Calculated properties

PBEsol ΔSCF on r²SCAN geometries run on monoclinic-phase HfO2(001) capacitor with Ti3AlC(001) electrodes, mean line of the regular Al atoms inside the electrode in a stack (remark: one small model of the interface) finished: Al 2p BE (vs. EF, calibrated to one measured line) = 72.38 eV